Formula & Space group & Case & Functional & Remark & E$_{surf}$ [J/m²] \\
\hline
CdZn2Se3 & P3m1 & (11-20) surface, 4.2 Å film & PBE & - & 0.20 \\
NaLuS$_{2}$ & R-3m, rhombohedral & (11-20) face, 7.6 Å thick layer & r2SCAN & doubtful: it includes the strain energy of another functional's geometry & 0.95 \\
Zn2SeTe & Pmn21 & (100) surface, 8.3 Å film & LDA & doubtful: it includes the strain energy of another functional's geometry & 0.39 \\
La$_{2}$Al$_{2}$I & P6$_{3}$/mmc, hexagonal & (11-20) face, 4.4 Å thick layer & PET-OMAD-S (machine-learned potential) & - & 0.77 \\
MoSiC2 & P3m1 & (11-20) surface, 9.3 Å film & MACE-MPA-0 (machine-learned potential) & - & 2.08 \\
wurtzite BP & P6$_{3}$mc, hexagonal & (10-10) face, 8.3 Å thick layer & PBEsol & - & 1.66 \\
HfZr2N3 & P-3m1 & (10-10) surface, 5.6 Å film & PET-OMAD-S (machine-learned potential) & - & 2.84 \\
Li$_{2}$HCl & R-3m, rhombohedral & (11-20) face, 15.0 Å thick layer & PW91 & doubtful: it includes the strain energy of another functional's geometry & 0.19 \\